Calculated properties

Task: estimate the optB88-vdW//rev-vdW-DF2 result for the reaction Ni(dmap)2* → Ni(CH3N(CH3)CH2C(CH3)O)(dmap)* + H* on Al/Ni-terminated NiAl(110) precovered with 1.8 CH3CH(CH2)CH3 per nm² (1.64 nm² cell, dmap: 1-dimethylamino-2-propoxide) (remark: the same calculation in rev-vdW-DF2 missed its lab check on clean surfaces' barriers; the barrier may be far too high, as the path may not begin at the reactant's lowest pose).
Answer: energy barrier for the surface reaction from the adsorbed initial state 1.65 eV and transition-state destabilisation relative to the clean surface, both energies referenced to the gas (positive = less stable) -0.12 eV

Q: What does HSE06-D3(BJ)//r²SCAN+rVV10 give for the etch step (*Si)(*SiH)2Si• + FNO(g) → (*Si)(*SiH)2SiF + NO(g) (the dangling bond taking F from FNO) on Si(110) with a monolayer of H (one on each outermost Si atom) (simulation box with 1.25 nm² in-plane area) (remark: its k-points omit Γ, so the gap may be too wide)?
A: The theoretical HOMO–LUMO gap of the thin slab before the step, including surface states is 1.57 eV, the highest occupied level of the slab relative to the vacuum level before reaction is -5.28 eV and the E_LUMO (slab, before reaction, vs. vacuum) is -3.71 eV.

Task: estimate the r²SCAN on r²SCAN+rVV10 geometries result for one CO2 molecule in TiSi2O6 (amorphous) (at one cell's bottleneck, in a ring of 3 Ti, 5 Si and 8 O atoms, centred 2.22 Å from the nearest atom of the undisturbed glass, closest contact O to O 2.50 Å) (remark: not checked against measurements; a learned potential made the glass; bonds of the glass change; for the intact gas, which may also react with the glass; counted from a lower form of the glass).
Answer: ETS − E_gas for permeation (TS: highest point of the easiest path through the glass, gas: free-gas reference state) 1.51 eV and diffusion barrier (highest point on the lowest-barrier path through the glass, relative to the lowest-energy site) 1.50 eV

Task: estimate the LAK on r²SCAN geometries result for an O atom (bonded to 1 In and 2 Ga; 2.71 Å from the defect) at an O vacancy (charge 0; the missing O was bonded to 2 In, 1 Ga and 1 Zn; nearest metals In at 1.8 Å, Zn at 1.9 Å, In at 2.3 Å, Zn at 3.2 Å and Ga at 3.2 Å) in amorphous mixed oxide of indium, gallium and zinc in the atomic proportions 1:3:2 (remark: such values missed their lab check; a learned potential made the glass; includes a lasting rearrangement of the glass).
Answer: ¹⁷O C_Q 4.23 MHz

Task: estimate the r2SCAN meta-GGA result for an O atom (bonded to 1 In and 3 Zn; 3.97 Å from the defect) at an O vacancy holding two H (charge +2; as one H on metal and a hydroxyl; the missing O was bonded to 2 In and 2 Zn; nearest metals Zn at 1.8 Å, In at 2.4 Å, In at 2.4 Å, Zn at 2.8 Å and Zn at 3.6 Å) in amorphous oxide of In and Zn in the atomic ratio 1:5 (remark: not checked against measurements; a learned potential made the glass; without the cell's charged background, about 0.2 eV higher per unit of positive charge; with the core hole its sign may differ).
Answer: O 1s BE shift (initial state only) vs. mean O BE of the defect-free film 0.19 eV and initial-state oxygen 1s core-electron binding energy minus that of the same atom without the defect 0.27 eV

Q: What does r2SCAN meta-GGA give for a bromine dopant on an oxygen site (BrO) in Hf1 O2 [P4_2/nmc] (remark: this charge state isn't settled)?
A: The shortest Br–O bond length, q = +7 is 1.74 Å and the magnitude of the Br displacement from its lattice site for defect charge +7 is 0.34 Å.

Task: estimate the DD-r²SCAN result for Hf on Al's site next to a vacancy of O in alpha-Al2O3 [R-3c] (in its lowest form at each charge) (remark: the supercell may bias an open shell's anisotropy; not checked against measurements).
Answer: dE_f/dε for biaxial strain in the (001) plane, tension positive, q = 0 -216 meV/%, strain derivative of the defect formation energy for uniaxial stress along [100] (tensile strain positive), charge state 0, minimum over defect orientations -96 meV/% and highest slope of formation energy vs. tensile strain among defect orientations, uniaxial stress along [100], charge 0 -37 meV/%

Task: estimate the r²SCAN ΔSCF on r²SCAN+rVV10 geometries result for a B atom (bonded to 4 H and B; one of 2 alike) of intact adsorbed B2H6 on clean c-TaN(100) with a distorted structure (at a coverage of 0.65/nm²) (remark: its lab check passed, but had no case like this; the thin slab distorts; the surface is metastable, as it has a lower form; the slab is probably too thin, so it may be 0.4 eV off; at best metastable, as a reacted form is lower).
Answer: B 1s core-level binding energy relative to EF (calibrated against one experimental peak) 189.78 eV

Task: estimate the optB88-vdW//rev-vdW-DF2 result for the reaction Ti(CH3CH(CH3)O)4* → Ti(CH3CH(CH3)O)3* + CH3CH(CH3)O* on Si-terminated C54-TiSi2(111) precovered with 3.3 N(CH3)2 per nm² (slab area 1.82 × 10⁻¹⁴ cm² per cell) (remark: the same calculation in rev-vdW-DF2 missed its lab check on clean surfaces' barriers; only an estimate, as no saddle converged).
Answer: energy barrier for the surface reaction from the adsorbed initial state 1.94 eV and ETS − E(gas-phase reactant) 0.75 eV

Task: estimate the PBE0-D3(BJ) on r²SCAN+rVV10 geometries result for the reaction Ga-O + CH3OH → Ga-OCH3 + H-O of one molecule with one Ga-O bond in InGaZnO4 (amorphous) (for one 1.91 Å Ga–O bond chosen for a low-energy transition state, attacked Ga bonded to 5 O, leaving O bonded to 2 Ga and 1 In at 104° and 105° to that bond) (remark: a learned potential made the glass).
Answer: theoretical electronic gap of the cell at k = 0 before the gas molecule enters 3.34 eV, theoretical Γ-point band gap of the supercell in the pre-reaction complex 3.46 eV, theoretical Eg (Γ point, TS) 3.39 eV and theoretical zone-center band gap of the reacted supercell 3.33 eV

Task: estimate the r²SCAN on HSE06 geometries result for Mg on Ga's site next to Sn on Ga's site in beta-Ga2O3 [C2/m] (charge +1, spin 1/2, on the Ga site with 6 O at a mean 2.00 Å and the Ga site with 6 O at a mean 2.00 Å, about C1 symmetry, nucleus: Ga with 6 O at 1.93 to 2.09 Å, 2.09 Å from the atom with the most spin).
Answer: ⁶⁹Ga nuclear quadrupole coupling eQV_zz/h 16.0 MHz and spin-up minus spin-down electron count in the atom's Voronoi cell -0.006 electrons

Q: What does r²SCAN+rVV10 give for the reaction Zn(C2H5)2(g) → ZnC2H5* + C2H5* (dissociative adsorption; ZnC2H5 goes to the Sb atom and C2H5 to the In atom) at two bonded surface atoms (bare In and bare Sb) on adsorbate-free InSb(110) (slab model with a 1.80 nm² lateral cell)?
A: The ZPE correction to the activation barrier, relative to the adsorbed state is 0.00 eV, the ZPE correction to the apparent activation barrier, measured from the separated reactants is -0.01 eV, the zero-point energy correction to the adsorption energy before reaction is -0.01 eV and the zero-point energy correction to the reaction energy from the separated reactants to the product is 0.00 eV.

Q: What does RPBE give for a single C adatom on Nb(110) (remark: the same calculation in r2SCAN+rVV10 missed its lab check on barriers; the adatom is metastable, as it's lower once it enters or rearranges the surface; it may sink or react before it hops)?
A: The activation energy for adatom hopping along the easiest direction is 1.634 eV.

Task: estimate the r2SCAN meta-GGA result for a hafnium dopant on a silicon site next to hydrogen at an interstitial site (Hf_Si–H_i) in quartz (SiO2) [P3_221] (global-minimum configuration found for each charge state) (remark: not checked against measurements).
Answer: V_rel (q = -1, EF = VBM) 28.8 Å3, relaxation volume in charge state -1 with the Fermi level at the conduction band minimum 13.9 Å3, formation energy shift per percent of tensile biaxial (001) strain, q = -1, at EF = EV -105 meV/%, rate of change of the formation energy with uniaxial-stress tensile strain along [100], q = -1, Fermi energy at the valence band edge, lowest value over orientations -82 meV/% and upper limit over orientations of the formation energy vs. tensile strain slope, uniaxial stress along [100], charge -1, Fermi energy at the valence band edge -9 meV/%

Q: What does HSE06 on r²SCAN+rVV10 geometries give for polar orthorhombic (Pca21) HfO2 with Sc on 6.25% of the cation sites and W on 3.12% of the cation sites (stress-free, one quasi-random Hf29Sc2WO64 cell, uniform polarization reversal with the polar and spacer layers swapping roles) (remark: another path to the same state is lower)?
A: The theoretical band gap (at the transition state) is 4.39 eV.

Q: What does optB86b-vdW on r²SCAN geometries give for silver hopping between interstitial positions in Ta [P4_2/mnm] (remark: the same calculation in r2SCAN missed its lab check; a lower path may be missing)?
A: The highest transition-state energy, with the substitutional dopant as the zero of energy is 4.52 eV.

Q: What does LAK on r²SCAN geometries give for an O atom (of a hydroxyl; neighbours In at 2.16 Å (which has 6 O), In at 2.27 Å (6 O), In at 2.32 Å (6 O); H at 0.991 Å; 0.99 Å from the defect) at interstitial H (charge -1; as a hydroxyl; nearest metals In at 2.5 Å, In at 2.7 Å, In at 2.7 Å, In at 2.7 Å and In at 2.8 Å) in amorphous oxide of In and Ga in the atomic ratio 2:1 (remark: such values missed their lab check; a learned potential made the glass; metals trap two of the electrons, and in HSE06 such forms are almost never as stable as charge +1; includes a lasting rearrangement of the glass)?
A: The ¹⁷O C_Q is -4.75 MHz and the quadrupole asymmetry parameter η is 0.51.

Q: What does r²SCAN+rVV10 give for zinc blende Al0.75Sc0.25N with P on 4.17% of the anion sites (stress-free, one quasi-random Al36Sc12P2N46 cell) (remark: not checked against measurements)?
A: The a lattice parameter is 4.533 Å.

Q: What does DFT-LDA give for Li/Sc co-doped rocksalt ZnO with 16.7% Li and 16.7% Sc on the cation sites (stress-free, Zn32Li8Sc8O48 SQS supercell, one configuration) (remark: the same calculation in r2SCAN+rVV10 missed its lab check)?
A: The total energy difference with respect to the wurtzite phase is -20.0 meV per formula unit.

Q: What does r2SCAN meta-GGA give for an O atom (bonded to 2 Ga; 1.32 Å from the defect) at an O vacancy with two H 2.7 and 4.2 Å away (charge +2; as one H on metal and a hydroxyl; the missing O was bonded to 3 Ga; the metals nearest to the vacant site are Ga at 2.0 Å, Ga at 2.1 Å, Ga at 2.4 Å, Ga at 2.8 Å and Ga at 3.4 Å) in amorphous oxide of Ga and Zn in the atomic ratio 5:1 (remark: such values missed their lab check; a learned potential made the glass)?
A: The ¹⁷O C_Q is 4.88 MHz and the quadrupole asymmetry parameter η is 0.74.

Task: estimate the r2SCAN meta-GGA result for silver at an interstitial site (Ag_i) in Mo3 Si1 [Pm-3n] (remark: not checked against measurements; it pushes an atom of Si off its site).
Answer: dissolution energy of Ag, referenced to bulk Ag 8.26 eV

Task: estimate the HSE06 hybrid DFT result for N on C's site with added H near the interface of nitrided SiO2 on the polar faces of 4H-SiC (interface 1 of nitrided SiO2 on Si-face 4H-SiC (0001), 6.4 Å into the 4H-SiC) (remark: one site in one model; the passivant doesn't stay bonded at the defect; this method missed its lab check).
Answer: Fermi-contact term A_iso for H-1, atom of highest spin density, q = +1 991.9 MHz

Task: estimate the RPBE-D3//r²SCAN+rVV10 result for ZrCl4 adsorbed on GaN(10-10), with one F on each top Ga and one H on each top N (molecular adsorption, coverage 1.01 nm⁻²) (remark: not checked against measurements; at best metastable, as a reacted form is lower in r2SCAN+rVV10).
Answer: adsorption energy (negative if bound) -1.23 eV

Task: estimate the DD-PBE0 on HSE06 geometries result for a boron dopant on an aluminum site next to a hafnium dopant on an aluminum site (BAl–HfAl) in Al1 N1 (charge 0, spin 1/2, about C1 symmetry, nucleus: Al with 4 N at 1.88 to 1.95 Å, 2.87 Å from the atom with the most spin) (remark: the isotropic part lacks core polarization).
Answer: ²⁷Al isotropic hyperfine coupling constant 4.70 MHz and ²⁷Al anisotropic hyperfine constant b (A∥ = a + 2b) 5.48 MHz

Q: What does PBE0-D3(BJ)/SMD//B3LYP-D4 give for the Si-N bond-breaking reaction in wet etching of silicon nitride by aqueous F⁻ (cluster model SiF3-N(SiH3)2) (1 M etchant, 4 more waters treated explicitly, associative channel) (remark: this method missed its lab check; no saddle was found, so a constrained structure stands in for it; in ωB97M-V/SMD it lies below a neighboring minimum, so is no barrier from that side)?
A: The Gibbs free energy of the first transition state (Si-F bond formation) relative to the separated reactants at 25 °C is 32.9 kJ mol⁻¹.

Task: estimate the LAK with a full core hole on r²SCAN geometries result for an O atom (neighbours Zn at 1.95 Å (which has 4 O), Zn at 1.96 Å (4 O), In at 2.10 Å (3 O), In at 2.51 Å (5 O); 2.86 Å from the defect) at an O vacancy (charge 0; the missing O was bonded to 1 In and 2 Zn; nearest metals In at 1.2 Å, Zn at 1.8 Å, Zn at 1.8 Å, In at 3.4 Å and Zn at 3.5 Å) in amorphous In-Zn oxide (In:Zn = 1:1) (1 eV broadening, energy scale calibrated to ZnO's measured peak) (remark: such values missed their lab check; a learned potential made the glass).
Answer: O K-edge XANES peak energy (peak 5 of 5) 546.9 eV

Task: estimate the RPBE on r²SCAN geometries result for Ru substituting for Pt at the unstable stacking fault for 1/6[11-2] slip on (111) in Pt [Fm-3m] (remark: not checked against measurements; this method finds another magnetic state).
Answer: E_seg at the site nearest the fault plane, negative for binding 0.032 eV and segregation energy at the lowest-energy site near the fault (negative = bound) -0.032 eV

Q: What does r2SCAN meta-GGA give for an In atom (bonded to 5 O; 3.75 Å from the defect) at an O vacancy holding two H (charge 0; as two H on metals; the missing O was bonded to 2 In and 2 Ga; nearest metals Ga at 1.8 Å, In at 2.3 Å, Ga at 2.5 Å, In at 2.6 Å and Ga at 3.5 Å) in amorphous oxide of In and Ga in the atomic ratio 3:1 (remark: not checked against measurements; a learned potential made the glass; with the core hole its sign may differ)?
A: The In 1s BE shift (initial state only) vs. mean In BE of the defect-free film is 0.34 eV and the initial-state indium 1s core-electron binding energy minus that of the same atom without the defect is -0.05 eV.

Task: estimate the RPBE on r²SCAN geometries result for Al on Ta's site in amorphous Ta50C25N25 (mean over sites) (remark: not checked against measurements; a learned potential made the glass; some hops end in hardly any well; only 1 site gave a value; sites were chosen for an easy hop of the host's atom).
Answer: excess activation energy of vacancy-mediated hopping over Ta's own (hop barrier difference less vacancy binding) -1.76 eV

Task: estimate the r²SCAN+rVV10 result for the reaction Al(CH3CN)* + CH3CN(g) → Al(CH3CN)2* at the added Al atom (originally bonded to 5 F) on defective α-AlF3(01-12) surface with one AlF3 added as an ad-unit (periodic surface cell, 1.92 nm² in area) (remark: not checked against measurements; a state may be metastable).
Answer: reaction energy of the ligand's uptake -1.70 eV

Q: What does ωB97M-V/SMD//B3LYP-D4 with no outer waters give for the water-solvated [Ti(NH3)(OH)4(H2O)] complex (distorted octahedral coordination, spin singlet)?
A: The IAO charge on Ti is 1.46 e, the intrinsic atomic orbital charge on the ammonia ligand is 0.19 e, the average IAO charge per hydroxide ligand is -0.43 e, the OH2 ligand group charge from intrinsic atomic orbital analysis is 0.09 e and the intrinsic atomic orbital (IAO) charge of the most positive hydrogen is 0.419 e.

Q: What does binary-encounter-Bethe (BEB) theory on G0W0 levels//ωB97X-D3(BJ) give for gaseous Bi(vinyl)2 (name: divinylbismuth) (remark: not checked against measurements)?
A: The total electron impact ionisation cross-section at 8 eV is 0.172 Å², the total electron impact ionisation cross-section at 10 eV is 0.705 Å², the total electron impact ionisation cross-section at 12 eV is 2.11 Å², the total electron impact ionisation cross-section at 15 eV is 4.31 Å², the total electron impact ionisation cross-section at 20 eV is 7.87 Å² and the total electron impact ionisation cross-section at 30 eV is 12.6 Å².